Simulation summary

| crystal | symmetry | case | method | theoretical minimum direct energy gap [eV] |
|---|---|---|---|---|
| rock-salt barium telluride | Fm-3m, #225 | +3% biaxial strain in the (110) plane, other dimensions held | GW (G0W0@PBE) | 2.991 |